Simulation summary

Formula & System & Functional & Remark & Mean harmonic wavenumber weighted by IR intensity [cm-1] \\
\hline
amorphous SiO$_{2}$ with a surface OH density of 4.1 nm⁻² & band of the Si-O stretch of OH bonded to Si (mixed with the motion of the slab's own bonds; the lower in wavenumber of 2 such; 4 modes per cell) at the reacting site before the step O-H* + SiMe3(NEt2) → O-SiMe2(NEt2)* + CH4, computational cell 1.5 nm² in area & rev-vdW-DF2 & such values missed their lab check in r2SCAN+rVV10; one small patch, and a learned potential made the glass & 935 \\